Calculated properties

MACE-MPA-0 (machine-learned potential) gives Co2Ru3Mo (#187) a lowest optical phonon frequency at Γ (imaginary shown as negative) of 73.76 cm⁻¹.
GGA-PBEsol gives FeZr3Hf3Sb2 (#189) a formation energy of -0.6 eV atom⁻¹.